Simulation summary

filled skutterudite LaOs₄As₁₂, at a pressure of 3 GPa by DFT (r2SCAN) → computed Eg 0.0 eV [experiment: LaOs4As12 (filled skutterudite, Im-3) at ambient pressure: band gap 0 eV (a metal, no gap)]
Mn2RuC6N6 [P-31m] by mTASK → computed Eg 3.8 eV
rhombohedral Ge1 In2 O6 Pt1 [R3], +1.2% strain applied along the [0001] axis by r2SCAN+D3(BJ) → computed Eg 0.0 eV
monoclinic C2 N2 Ni1 S1 Se1 [Cm], ↑↑↓ by hybrid DFT (HSE06) → computed Eg 2.8 eV
monoclinic C₆H₈Cl₂N₂Pd [P2/c], +2% biaxial strain parallel to (010), zero out-of-plane strain by BEEF-vdW → computed Eg 1.4 eV
Ti3Rh2Cu2Al [Pmm2], +2.4% biaxial strain in the (001) plane by BLYP → computed Eg 0.0 eV
trigonal Hg1 Mg7 S6 Se2 [P3m1] by DFT (r2SCAN) → computed Eg 1.8 eV
tetragonal Mo1 Ni8 V1 [P4/m], -0.8% strain applied along the [100] axis by vdW-DF-C09 → computed Eg 0.0 eV
monoclinic Fe2 Ge2 Mg2 N1 [C2/m], (010) plane strained biaxially by +1.5% by DFT-PBEsol → computed Eg 0.0 eV
monoclinic Au1 Cl4 K1 [P2₁/c], +1.6% strain applied along the [010] axis by GLLB-SC → computed Eg 2.7 eV
rhombohedral Ga4 Li1 Zn5 [R-3m] by HSE12s → computed Eg 0.0 eV
tetragonal Cu2 Ga1 In1 Se4 [I-4] by GW (G0W0 from r2SCAN) → computed Eg 2.0 eV